monoclinic-phase HfO2 (-111), bare prior to replacing O with 2 Cl (0.8 per square nanometre), recoil ejection of HfCl2 from the surface, kick along the outward normal to the group HfCl2 as a whole with ligands that it shared with its neighbours, which has 5 Hf-O and 3 Cl-Hf bonds to the surface and whose Hf lies 1.77 Å below the highest atom, 1.31 nm² cell at 0 K, one trajectory after a recoil of 17.1 eV, the departing fragment being the kicked atoms with any ligands that hung on them, less any that have broken away
functional: r2SCAN molecular dynamics
remark: may be off, as the trajectory didn't conserve energy well
E_kin,n of the outgoing fragment at 15.32 fs: 14.81 eV
E_kin,n of the outgoing fragment at 31.73 fs: 11.21 eV
E_kin,n of the outgoing fragment at 49.63 fs: 8.38 eV
E_kin,n of the outgoing fragment at 70.63 fs: 6.35 eV
E_kin,n of the outgoing fragment at 94.74 fs: 4.32 eV
E_kin,n of the outgoing fragment at 125.02 fs: 2.52 eV

Si0.5Ge0.5(100)-2×1:H (one per dimer atom) + O (13.1 per nm²), recoil ejection of SiO2(OH)2 from the surface, kick along the outward normal to the group SiO2(OH)2 as a whole with ligands that it shared with its neighbours, which has 1 O-Ge and 1 O-Si bonds to the surface and whose Si lies 1.80 Å below the highest atom, 1.22 nm² cell at 0 K, one trajectory after a recoil of 12.43 eV, the departing fragment being the kicked atoms with any ligands that hung on them, less any that have broken away
functional: r2SCAN molecular dynamics
remark: may be off, as the trajectory didn't conserve energy well
E_kin,n of the outgoing fragment at 11.8 fs: 9.52 eV
E_kin,n of the outgoing fragment at 23.8 fs: 5.94 eV
E_kin,n of the outgoing fragment at 40.3 fs: 2.55 eV
E_kin,n of the outgoing fragment at 65.54 fs: 0.99 eV
E_kin,n of the outgoing fragment at 112.96 fs: 0.45 eV
E_kin,n of the outgoing fragment at 164.82 fs: 0.30 eV

initially clean Al(111) with 1.2 H atoms added per nm², recoil ejection of AlH from the surface, kick along the outward normal to the group AlH as a whole, which has 9 Al-Al and 2 H-Al bonds to the surface and whose Al lies 0.86 Å below the highest atom, 0.83 nm² cell at 0 K, one trajectory after a recoil of 4.734 eV, the departing fragment being the kicked atoms with any ligands that hung on them, less any that have broken away
functional: r2SCAN molecular dynamics
E_kin,n of the outgoing fragment at 80.79 fs: 1.05 eV
E_kin,n of the outgoing fragment at 99.16 fs: 0.75 eV
E_kin,n of the outgoing fragment at 122.45 fs: 0.56 eV

monoclinic-phase ZrO2 (-111), bare prior to replacing O with 2 Br (5.3 per square nanometre), recoil ejection of ZrBr2 from the surface, kick along the outward normal to the group ZrBr2 as a whole, which has 2 Zr-O and 2 Zr-Br bonds to the surface and whose Zr lies 1.93 Å below the highest atom, 1.33 nm² cell at 0 K, one trajectory after a recoil of 12.04 eV, the departing fragment being the kicked atoms with any ligands that hung on them, less any that have broken away
functional: r2SCAN molecular dynamics
remark: may be off, as the trajectory didn't conserve energy well
E_kin,n of the outgoing fragment at 167.42 fs: 2.60 eV
E_kin,n of the outgoing fragment at 202.58 fs: 2.05 eV
E_kin,n of the outgoing fragment at 245.78 fs: 1.54 eV
E_kin,n of the outgoing fragment at 292.1 fs: 1.40 eV